Simulation summary

crystal  symmetry  method  resistivity × MFP, worst axis [×10⁻¹⁶ Ω m²]
Zn$_3$CuPd$_2$  P4/mmm  r²SCAN  10.6